- TaS2, two-dimensional crystal: DFT-LDA (remark: without LO-TO splitting) top zone-centre optical mode 378 cm-1
- cubic MgAu2Ga in Fm-3m: GGA-PBEsol (remark: without LO-TO splitting) top zone-centre optical mode 236 cm-1